We ran r²SCAN on SrCa$_{2}$PbTeSe$_{3}$ (space group No. 6) and found that its avg. distance from Te to its 6 NNs is 3.169 Å and its avg. distance from Se to its 6 NNs is 3.081 Å.
We ran r²SCAN on MgPb$_{2}$SnTe$_{2}$S$_{2}$ (space group No. 10) and found that its avg. distance from Te to its 6 NNs is 3.053 Å and its avg. distance from S to its 6 NNs is 3.049 Å.
When ordered Ag$_{2}$Te$_{0.5}$Se$_{0.5}$ (space group No. 4) is calculated with r²SCAN, the avg. distance from Te to its 6 NNs is 2.864 Å and the avg. distance from Se to its 6 NNs is 2.742 Å.
We ran r²SCAN on Ca$_{2}$MgTe$_{2}$S (space group No. 71) and found that its avg. distance from Te to its 6 NNs is 3.084 Å.